Simulation summary

r2SCAN meta-GGA predicts that vacant O site near the boundary between non-crystalline Al2O3 and non-crystalline SiO2 (3-coordinated site (all Al) in amorphous Al2O3, 3.7 Å away from interface 1) (remark: one site in one model; a metastable level in HSE06; includes a wider rearrangement of the stack; not converged with the cell's size; a lower structure may be missing; the same calculation in HSE06 missed its lab check) has a +2/+1 CTL referenced to the VBM of amorphous Al2O3 of 3.44 eV.

HSE06 hybrid DFT gives near-interface N vacancy in Al2O3/Al0.25Ga0.75N(0001) (Ga-face (0001) Al0.25Ga0.75N/Al2O3 interface 1, 4.0 Å on the Al0.25Ga0.75N side, bonded to 2 Al + 2 Ga) (remark: one site in one model; a metastable level; this method missed its lab check) a +2/+1 CTL referenced to the VBM of amorphous Al2O3 of 0.81 eV and a depth of the (+2/+1) defect level below the conduction band edge of amorphous Al2O3 of 4.63 eV.